DFT results

[r2SCAN with HSE06 band edges] Au3Zn on AlGaN2(000-1) (remark: this method failed its lab check): ΦBn = 2.57 eV, ΦBp = 1.61 eV
[r2SCAN+rVV10 with HSE06 band edges] BaZnO₂ (011̄2) [P3₁21] with a PtCoO₂ (011̄2) [R3̄m] overlayer (remark: this method failed a lab check: a barrier's change between two metals on one substrate): ΦBn = 1.60 eV, ΦBp = 2.38 eV
[r2SCAN+rVV10] CoAl (110)/SiC (101̄0) (4H type) interface: interfacial distance = 1.52 Å
[r2SCAN+rVV10] Cu₃Au (110) [Pm3̄m] grown on B₆As (101̄1) [R3̄m]: smallest cross-interface atomic separation = 2.13 Å, interfacial dipole = -0.94 eV
[r2SCAN with HSE06 band edges] FeSn/AlN (0001̄) contact (remark: this method failed its lab check): ΦBn = 3.27 eV, ΦBp = 2.34 eV
[r2SCAN+rVV10] InGaP₂ (100) [P4̄m2] [zincblende (110)] with a GaAs (110) [F4̄3m] overlayer (remark: not checked against measurements): valence-band offset (GaAs minus InGaP₂) = 0.33 eV, conduction-band offset (GaAs minus InGaP₂) = -0.13 eV [experimental value: the interface of Ga0.5In0.5P with GaAs: valence band offset = 262 meV (GaAs's edge is the higher, film, lattice-matched, from band gap difference of 483 meV minus measured conduction band offset, infrared intersubband absorption); the interface of GaAs with Ga0.5In0.5P: conduction band offset = 80 meV, or 0.08 eV (Ga0.5In0.5P's edge is the higher, composition x about 0.5, photoluminescence)]
[a dielectric-dependent hybrid with spin–orbit coupling] BaZrₓTi₁₋ₓO₃ (x = 0.75)/PbSnO₃ (substrate: PbSnO₃(001)): valence-band offset (BaZr₀.₇₅Ti₀.₂₅O₃ minus PbSnO₃) = -0.714 eV, calculated energy gap of BaZr₀.₇₅Ti₀.₂₅O₃ = 4.375 eV, calculated energy gap of PbSnO₃ = 3.003 eV
[r2SCAN+rVV10] Co₂MnGe (100) [Fm3̄m] grown on CuAlO₂ (011̄2) [R3̄m]: smallest cross-interface atomic separation = 1.95 Å, interfacial dipole = 0.24 eV
[r2SCAN+rVV10] CoAl (110) [Pm3̄m] grown on Mo₂N (100) [I4₁/amd]: interfacial work of separation = 3.51 J m⁻², smallest cross-interface atomic separation = 1.97 Å, work function difference (CoAl minus Mo₂N) = 0.98 eV
[HSE06 with spin–orbit coupling] Zn₀.₉₃₇₅Cd₀.₀₆₂₅S₀.₆₂₅Te₀.₃₇₅/HgₓZn₁₋ₓSe (x = 0.0625) (substrate: GaAs(001)): conduction-band offset (Hg₀.₀₆₂₅Zn₀.₉₃₇₅Se minus Zn₀.₉₃₇₅Cd₀.₀₆₂₅S₀.₆₂₅Te₀.₃₇₅) = -0.262 eV, valence-band offset (Zn₀.₉₃₇₅Cd₀.₀₆₂₅S₀.₆₂₅Te₀.₃₇₅ minus Hg₀.₀₆₂₅Zn₀.₉₃₇₅Se) = 0.375 eV, calculated energy gap of Zn₀.₉₃₇₅Cd₀.₀₆₂₅S₀.₆₂₅Te₀.₃₇₅ = 1.960 eV, calculated energy gap of Hg₀.₀₆₂₅Zn₀.₉₃₇₅Se = 2.073 eV
[r2SCAN+rVV10] Mg (0001) [P6₃/mmc] grown on KAlF₄ (001) [P4/mbm]: smallest cross-interface atomic separation = 3.69 Å, interfacial dipole = 0.52 eV
[r2SCAN+rVV10] Pnma Co2Si(001) on C2/m Al2O3(100) (remark: this method failed a lab check: work of separation): interfacial work of separation = 0.65 J m⁻²